- monoclinic HfO₂, substitutional Pd on the Hf site, charge -3, spin 1/2, about C1 symmetry, nucleus: O with 3 Hf at 2.11 to 2.16 Å and 1 Pd at 2.26 Å, 2.26 Å from the atom with the most spin: HSE06 smallest-magnitude principal value of the ¹⁷O hyperfine tensor -42.3 MHz, ¹⁷O A-tensor eigenvalue of intermediate magnitude -42.7 MHz, ¹⁷O A-tensor eigenvalue of largest magnitude -78.2 MHz, core spin-polarisation contribution to A_iso(¹⁷O) 9.04 MHz
- θ-Al₂O₃ (C2/m, monoclinic), O vacancy paired with the O vacancy, charge +1, spin 1/2, on the O site with 3 Al at a mean 1.83 Å and the O site with 3 Al at a mean 1.79 Å, about C1 symmetry, nucleus: O with 4 Al at 1.84 to 1.99 Å, 4.19 Å from the atom with the most spin: HSE06 (remark: this charge is never the stable one) smallest-magnitude principal value of the ¹⁷O hyperfine tensor -25.7 MHz, ¹⁷O A-tensor eigenvalue of intermediate magnitude -25.8 MHz, ¹⁷O A-tensor eigenvalue of largest magnitude -36.5 MHz, core spin-polarisation contribution to A_iso(¹⁷O) 2.31 MHz
- α-quartz GeO₂, substitutional Al on the Ge site paired with substitutional F on the O site, charge +1, spin 1/2, about C1 symmetry, nucleus: O with 1 Al at 1.69 Å and 1 Ge at 1.73 Å, 2.76 Å from the atom with the most spin: HSE06 (remark: HSE06, which gave the structure, may spread the hole too far) smallest-magnitude principal value of the ¹⁷O hyperfine tensor 4.55 MHz, ¹⁷O A-tensor eigenvalue of intermediate magnitude 4.66 MHz, ¹⁷O A-tensor eigenvalue of largest magnitude -40.2 MHz, core spin-polarisation contribution to A_iso(¹⁷O) 12.5 MHz
- beta-Ga₂O₃ (C2/m, monoclinic), substitutional Re on the Ga site, charge +3, spin 1/2, on the Ga site with 6 O at a mean 2.00 Å, about Cs symmetry, nucleus: O with 3 Ga at 1.94 to 2.15 Å and 1 Re at 2.02 Å, 2.02 Å from the atom with the most spin, mean of 2 alike: HSE06 smallest-magnitude principal value of the ¹⁷O hyperfine tensor 4.34 MHz, ¹⁷O A-tensor eigenvalue of intermediate magnitude 5.18 MHz, ¹⁷O A-tensor eigenvalue of largest magnitude -13.4 MHz, core spin-polarisation contribution to A_iso(¹⁷O) 3.33 MHz
- quartz (SiO₂) (P3₂21, trigonal), substitutional B on the Si site paired with a Li interstitial, charge -1, spin 1/2, about C1 symmetry, nucleus: O with 2 Si at 1.60 to 1.70 Å, 1.7 Å from the atom with the most spin: HSE06 (remark: this charge is never the stable one) smallest-magnitude principal value of the ¹⁷O hyperfine tensor -106 MHz, ¹⁷O A-tensor eigenvalue of intermediate magnitude -109 MHz, ¹⁷O A-tensor eigenvalue of largest magnitude -169 MHz, core spin-polarisation contribution to A_iso(¹⁷O) 14.7 MHz
- HfZrO₄ (Pc, monoclinic), substitutional Ga on the Hf site paired with substitutional La on the Hf site, polar orthorhombic phase, Hf and Zr in alternate (001) planes, charge -1, spin 1/2, about C1 symmetry, nucleus: O with 1 O at 2.09 Å, 1 Hf at 2.13 Å and 2 Zr at 2.15 to 2.24 Å, with the most spin: HSE06 (remark: this charge is never the stable one) smallest-magnitude principal value of the ¹⁷O hyperfine tensor -0.24 MHz, ¹⁷O A-tensor eigenvalue of intermediate magnitude 0.71 MHz, ¹⁷O A-tensor eigenvalue of largest magnitude -250 MHz, core spin-polarisation contribution to A_iso(¹⁷O) 71.6 MHz
- monoclinic ZrO₂, substitutional Ge on the Zr site paired with substitutional La on the Zr site, charge 0, spin 1/2, about C1 symmetry, nucleus: O with 1 Ge at 1.87 Å, 1 O at 2.15 Å, 1 Zr at 2.17 Å and 1 La at 2.52 Å, 2.15 Å from the atom with the most spin: HSE06 (remark: a lower, rearranged state exists) smallest-magnitude principal value of the ¹⁷O hyperfine tensor 3.47 MHz, ¹⁷O A-tensor eigenvalue of intermediate magnitude 4.48 MHz, ¹⁷O A-tensor eigenvalue of largest magnitude -197 MHz, core spin-polarisation contribution to A_iso(¹⁷O) 57.8 MHz